PBEsol predicts that TiBa₂S₃Se (Immm) has an energy of formation of -1.80 eV per atom.
HSE06 predicts that a neutral Ge interstitial in PbGe2Br6 (R-3m) (36-atom cell, from the pure elements) (remark: doubtful: it includes the strain energy of another functional's geometry) has a defect formation energy of 2.58 eV.
PBEsol+DMFT predicts that Fe₃LaSr₂O₉ (P-3m1) has a largest lasting moment of a d shell in the paramagnet of 3.976 μB and a largest instantaneous moment of a d shell of 4.104 μB.
r2SCAN predicts that TaNb3W5 (Imm2) has a calculated band gap of 0.00 eV.
HSE06 predicts that Ag₂Na₄ICl₅ (C2/m) (remark: doubtful: it includes the strain energy of another functional's geometry) has an energy of mixing from Na2AgCl3 and Na2AgI3 in the Immm structure of 15.85 meV/atom.
r2SCAN gives the (10-10) surface of LiSnS2 (R-3m) (4.3 Å film) a mean distance to the nearest neighbour of 2.461 Å, a distance between the film's outermost nuclei of 3.686 Å and a shortest distance between two atoms of 2.343 Å.
HLE17 gives a two-dimensional structure of Ga₂Fe₂S₅ (P6₃/mmc) (2 ML) (remark: not the ground state) a calculated band gap of 0.00 eV.
EAM (force field) predicts that Cu₂Ni₁₂PtAl (I4/mmm) has a transverse speed of sound in a polycrystal of 2.726 km/s and an elastic Debye temperature of 403.8 K.